First-principles data

Ta4CoNi (Cmme), 1/1 superlattice by LAK → V/N 16.1 Å³ per atom
SnPbO2 (Pm), 3 + 3 superlattice by r2SCAN+rVV10 → V/N 18.7 Å³ per atom
ZrTiCo4 (F-43m) by hybrid DFT (HSE06) → V/N 12.4 Å³ per atom
Nb2Cd3Ir3 (R-3m), 2 + 2 superlattice by DFT (PBEsol) → V/N 16.5 Å³ per atom